DFT results

When Cd3 S5 Se1 Zn3 (Cm, No. 8) is calculated with GGA-PBEsol, the formation energy is -0.7 eV/atom.

We ran r2SCAN+rVV10 on Hg2 Sb2 Te5 (P-3m1, No. 164) (remark: doubtful: it includes the strain energy of another functional's geometry) and found that its formation energy is -0.1 eV/atom.

We ran PW91 on ZrTaC2 (P4/mmm) (remark: doubtful: it includes the strain energy of another functional's geometry) and found that its formation energy is -0.8 eV/atom.

We ran LDA on Al1 Ga2 La1 O6 (R3, No. 146) and found that its formation energy is -2.7 eV/atom.

When Al1 As1 In2 P2 (Imm2, No. 44) is calculated with LDA, the formation energy is -0.3 eV/atom.

We ran RPBE on YInV2O8 (I-4) (remark: doubtful: it includes the strain energy of another functional's geometry) and found that its formation energy is -2.3 eV/atom.

When Ru6GeAs (R-3m) is calculated with WC (remark: doubtful: it includes the strain energy of another functional's geometry), the formation energy is 0.2 eV/atom.

We ran SevenNet-0+D3(BJ) (machine-learned potential) on Bi1 Sb1 Se3 (R3m, No. 160) (R3m order with 50% unlike pairs) and found that its formation energy is -0.4 eV/atom.

When Pb4Cd4S7Se (Cm) is calculated with PET-OMat-S (machine-learned potential), the formation energy is -0.5 eV/atom.

We ran LDA on Co2 Fe3 Pd2 (R3m, No. 160) and found that its formation energy is 0.1 eV/atom.

We ran GGA-PBEsol on La2 O6 Pb1 Zr1 (R32, No. 155) and found that its formation energy is -2.7 eV/atom.

We ran SevenNet-0+D3(BJ) (machine-learned potential) on In3 O6 Sc1 (P-3m1, No. 164) and found that its formation energy is -2.1 eV/atom.

When ordered Mg0.5Cd0.5Te (P-4m2, No. 115) is calculated with r²SCAN (remark: doubtful: it includes the strain energy of another functional's geometry), the formation energy is -0.8 eV/atom.

When K2PdH4 (I4/mmm) is calculated with GGA-PBEsol, the formation energy is -0.3 eV/atom.

When BiSbTe3 (Cm) is calculated with PBE+D3, the formation energy is -0.1 eV/atom.

We ran GGA-PBE on ordered AlP0.25As0.5Sb0.25 (Amm2, No. 38) (remark: doubtful: it includes the strain energy of another functional's geometry) and found that its formation energy is -0.4 eV/atom.